Ruddlesden-Popper Sr2TiO4 [I4/mmm], (001) surface, 12.5 Å film / DFT (PBEsol) / ionisation energy 4.1 eV
Ga2AlAs2Sb [P3m1], (11-20) surface, 4.1 Å film / DFT (PBEsol) / ionisation energy 5.2 eV
Ag₂ReCl₆ [R3̄], sheet, 1 monolayer / DFT (LDA) / ionisation energy 6.3 eV
m-hafnia(001) surface, film 10.3 angstroms in thickness / DFT (PBEsol) / ionisation energy 7.1 eV
Sn₂TiS₆, sheet / rev-vdW-DF2 / ionisation energy 6.5 eV
ZnHgCdTe₃(010) surface [Imm2], film 6.7 angstroms in thickness / DFT (r2SCAN) / ionisation energy 5.3 eV
Janus SnSSe [P3m1], sheet, 5L / PBE+D3(BJ) (remark: doubtful) / ionisation energy 5.3 eV
YbNaS₂(112̄0) surface [R3̄m], film 5.9 angstroms in thickness / HSEsol (remark: 4f levels left out) / ionisation energy 5.2 eV
LiSbTe2 [P-3m1], (10-10) surface, 11.1 Å film / hybrid DFT (HSE06) / ionisation energy 5.2 eV
In2NAs [R3m], (11-20) surface, 7.7 Å film / PW91 / ionisation energy 4.8 eV
monoclinic ZrO2 [P21/c], (001) surface, 7.8 Å film / HSE06@PBE / ionisation energy 8.3 eV
Sn₂CGe(112̄0) surface [R3m], film 3.9 angstroms in thickness / DFT (PBEsol) / ionisation energy 4.6 eV